SiH₃CH₃* → CH₃* + SiH₃* on the (111) face of NiSi, Ni/Si-terminated, with 1.7 CH₂CHCH₂ nm⁻² preadsorbed (supercell area of 1.16 nm²) was studied in rev-vdW-DF2, where its C-Si bond length in the transition state (breaking bond) equals 2.13 Å, its rigid-slab imaginary frequency at the first-order saddle point, given as a positive number equals 464 cm⁻¹, its q_ads(TS), net Bader charge equals -0.24 e and its zero-point energy correction to the forward activation energy equals -0.03 eV.